| Crystal | Symmetry | Case | Theory | Remark | Result |
|---|---|---|---|---|---|
| Pd$_3$Zn | I4/mmm | - | r2SCAN | - | density of states within about 0.2 eV of the Fermi level 0.719 states/eV per atom; mean Fermi velocity 2.926 10⁵ m/s |
| Ag2TeS3 | Cc | - | HISS | - | calculated band gap 2.10 eV |
| AgAlF$_6$ | R-3 | - | PBEsol | doubtful: a missing or small moment may come from starting with too little spin, or none | density of states within about 0.2 eV of the Fermi level 1.314 states/eV per atom |
| ordered BeS$_{0.5}$Se$_{0.5}$ | I-42d | P = 15 GPa | LDA | - | calculated band gap 2.22 eV |
| KNaLi2Be4Sb4 | C2/m | - | r2SCAN | - | electron effective mass 0.40 electron masses |
| BaYSb | P4/nmm | - | PBEsol | - | formation energy -0.84 eV per atom |
| GeH4 | C2/c | at 8 GPa | LDA | - | calculated band gap 3.44 eV |
| LiScAgAl | F-43m | - | mBEEF | - | volume 16.8 Å³ per atom |
| GaCuAu<sub>4</sub>As | P4/mmm | - | HSE06 | doubtful: it relaxed to a cell whose proportions differ from the given one's by over 8%; without LO-TO splitting | highest zone-center phonon 162 cm⁻¹ |
| SbH (antimony monohydride) | Ama2 | - | r2SCAN+D3(BJ) | - | density 4.994 g/cm³; mean distance to the nearest neighbour 1.727 Å; lattice constant a 4.349 Å; lattice constant b 4.636 Å; lattice constant c 8.098 Å; mean distance from the Sb site to its first shell of neighbours 1.727 Å |
| Nb$_2$Cr$_3$Co | R-3m | - | HSE06 | - | lowest optical phonon at the zone centre (negative if imaginary) 157.0 cm⁻¹ |
| MgZn5O6 | P-3m1 | -0.5% uniaxial strain along [0001] | HSE06 | - | calculated band gap 3.15 eV |
| ZrAgCuSn | F-43m | - | MACE-MPA-0 (machine-learned potential) | - | shear modulus (Hill average) 9.13 GPa; Young's modulus (Hill average) 26.59 GPa; elastic constant C11 103.2 GPa; elastic constant C12 102.9 GPa; elastic constant C44 29.54 GPa; Poisson's ratio (Hill average) 0.457 |
| SrHfAu$_2$ | P4/mmm | lattice fixed to that of SrHfPd$_2$ | PBEsol | doubtful | mean Fermi velocity 3.827 10⁵ m/s |
| KPS2 | P-3m1 | - | HSE06 | - | density 2.640 g/cm³; mean distance to the nearest neighbour 2.651 Å; lattice constant a 3.659 Å; lattice constant c 7.281 Å; mean distance from the P site to its 6 nearest neighbours 2.487 Å |
| CuRh<sub>2</sub>ScB | P4/mmm | - | PET-OMat-S (machine-learned potential) | - | bulk modulus 169 GPa |